First-principles data

r2SCAN+rVV10 predicts that NpCl2F2 [No. 2] has a monolayer thickness between outermost atomic centers of 3.51 Å, a bulk layer spacing d of 5.91 Å and a d_min (interlayer, atom to atom) of 3.17 Å.
r2SCAN+rVV10 gives In2Se2S [No. 12] a monolayer thickness between outermost atomic centers of 7.60 Å, a bulk layer spacing d of 10.05 Å and a d_min (interlayer, atom to atom) of 3.82 Å.
r2SCAN+rVV10 gives Sr3CaN2 [C2/m] a monolayer thickness between outermost atomic centers of 3.20 Å, a bulk layer spacing d of 6.86 Å and a d_min (interlayer, atom to atom) of 4.58 Å.
r2SCAN+rVV10 gives AgPSe3F6 [No. 12] a monolayer thickness between outermost atomic centers of 7.36 Å, a bulk layer spacing d of 7.49 Å and a d_min (interlayer, atom to atom) of 2.79 Å.
r2SCAN+rVV10 gives In2S3 (indium sulphide) [No. 12] a monolayer thickness between outermost atomic centers of 8.78 Å, a bulk layer spacing d of 10.18 Å and a d_min (interlayer, atom to atom) of 3.60 Å.
r2SCAN+rVV10 gives NbSe2Br2 [No. 12] a monolayer thickness between outermost atomic centers of 4.36 Å, a layer strain upon isolation from the bulk of 0.0 %, a bulk layer spacing d of 6.60 Å and a d_min (interlayer, atom to atom) of 3.59 Å.
r2SCAN+rVV10 predicts that SiSe2 (silicon diselenide) [No. 14] has a monolayer thickness between outermost atomic centers of 3.40 Å, a bulk layer spacing d of 6.29 Å and a d_min (interlayer, atom to atom) of 3.84 Å.
r2SCAN+rVV10 gives Ba6Au2Ga [No. 69] a monolayer thickness between outermost atomic centers of 3.79 Å, a bulk layer spacing d of 7.60 Å and a d_min (interlayer, atom to atom) of 4.75 Å.
r2SCAN+rVV10 gives Ta2IrTe6 [No. 12] a monolayer thickness between outermost atomic centers of 4.08 Å, a bulk layer spacing d of 6.48 Å and a d_min (interlayer, atom to atom) of 3.57 Å.
r2SCAN+U+rVV10 predicts that VCl3 (vanadium(III) chloride) [No. 2] has a monolayer thickness between outermost atomic centers of 2.74 Å, a bulk layer spacing d of 5.77 Å and a d_min (interlayer, atom to atom) of 3.61 Å.
r2SCAN+rVV10 gives C18H10FeN6Ni [No. 58] a monolayer thickness between outermost atomic centers of 13.69 Å, a bulk layer spacing d of 8.49 Å and a d_min (interlayer, atom to atom) of 2.85 Å.
r2SCAN+U+rVV10 predicts that ZnMoF6 [No. 12] has a monolayer thickness between outermost atomic centers of 2.48 Å, a bulk layer spacing d of 4.05 Å and a d_min (interlayer, atom to atom) of 2.82 Å.
r2SCAN+rVV10 predicts that ordered CaI1.5Br0.5 [No. 164] has a monolayer thickness between outermost atomic centers of 3.64 Å, a layer strain upon isolation from the bulk of 0.0 %, a bulk layer spacing d of 6.91 Å and a d_min (interlayer, atom to atom) of 4.16 Å.
r2SCAN+rVV10 predicts that ordered ReTe0.5Se0.5S [No. 2] has a monolayer thickness between outermost atomic centers of 3.51 Å, a layer strain upon isolation from the bulk of -0.1 %, a bulk layer spacing d of 6.39 Å and a d_min (interlayer, atom to atom) of 3.65 Å.
r2SCAN+rVV10 gives Nb2CSe2 [R-3m] a monolayer thickness between outermost atomic centers of 5.89 Å, a layer strain upon isolation from the bulk of 0.0 %, a bulk layer spacing d of 9.12 Å and a d_min (interlayer, atom to atom) of 3.76 Å.
r2SCAN+rVV10 predicts that Ag2HfTe3 [No. 11] has a monolayer thickness between outermost atomic centers of 3.86 Å, a layer strain upon isolation from the bulk of 0.0 %, a bulk layer spacing d of 6.83 Å and a d_min (interlayer, atom to atom) of 3.87 Å.